Calculated properties

compound; system; functional; shortest O–Mo bond length between adsorbate and surface [Å]; shortest C–Mo bond length between adsorbate and surface [Å]; longest O-C bond length in the adsorbate [Å]; O–H bond length in the adsorbate [Å]
COOH adsorbed on the Mo(321) surface at an ethylbenzene precoverage of 1.2 nm⁻²; 1.67 nm² cell, PhEt: ethylbenzene; rev-vdW-DF2; 2.19; 2.12; 1.35; 0.98